With PBEsol+SOC, we obtain for FeAu4Cu3 [No. 47] an average DOS within approximately ±0.2 eV of the Fermi level of 0.403 states/eV per atom, a maximum site-projected spin moment of 2.904 Bohr magnetons and a largest single-atom μ_orb (magnitude) of 0.027 Bohr magnetons.
With rev-vdW-DF2, we obtain for CeLaCd3Pb3 [P-4m2] (-2.4% biaxial strain in the (100) plane) an average DOS within approximately ±0.2 eV of the Fermi level of 1.246 states/eV per atom.